r2SCAN+rVV10 run on ferroelectric Pca2_1 Hf0.5Zr0.5O2(001) film sandwiched between Ta-terminated TaN(111) electrodes under short-circuit conditions, 8 cation planes thick, ordered alloy, rock-salt TaN strained to fit the film, abrupt single-domain model, polarization counted from cubic fluorite, polarized from bottom to top, with one O moved from the film's outermost layer into the electrode at the bottom interface, one per 79 Å², neutral cell (remark: not checked against measurements; an electrode reconstructed; the defect is spread over several sites) finished: electron donation from the defect to the bottom electrode (BE) atoms by Bader partitioning = 0.13, defect-to-top-electrode electron transfer (Bader, electrode atoms only) = 0.05, Bader charge of the moved O = -1.35 e, depth of the moved O past the electrode's first metal plane = 1.45 Å